Se5SnSr4 in I4, No. 79 by r2SCAN and r2SCAN+rVV10 → electronic permittivity 6.06, ionic permittivity 12.6, refractive index 2.46, birefringence 0.122, reflectance below the gap 0.178, electronic polarisability 45.0 Å³ per formula unit
P2PtSi3 in P1, No. 1 by DFT-r2SCAN → mean on site force constant (Pt) 261 N/m, mean on site force constant (Si) 226 N/m, mean on site force constant (P) 238 N/m
Na2O7Sb4 in C2/c, No. 15 by DFT-r2SCAN → highest polar longitudinal frequency 728 cm-1
Rb2Mg(H2P2O7)2·2H2O in P-1 by DFT-r2SCAN → nearest neighbours (H–O) 0.98 Å, nearest neighbours (P–O) 1.50 Å, nearest neighbours (Mg–O) 2.04 Å, nearest neighbours (Rb–O) 2.90 Å